DFT results

## an O vacancy near the interface of amorphous Al2O3 on monolayer WSe2, 4.9 Å into the amorphous Al2O3 from interface 2, at a site bonded to 3 Al
HSE06+D3(BJ) results
remark: one site in one model; one charge is only metastable; not converged with the cell's size; a lower structure may be missing; this method missed its lab check; includes rebonding
ΔQ (+2/+1): 13.8 amu^½ Å

## aluminium nitride, zinc–vacancy defect pair (Zn_Al–V_Al), total spin moment of 2 μB in the 0 charge state and 3 μB in the -1 charge state
HSE06 results
remark: the spin is unsure; may be a broken-symmetry spin state
ΔQ (0/-1): 1.06 amu^½ Å
largest atomic displacement between the 0 and -1 charge states: 0.13 Å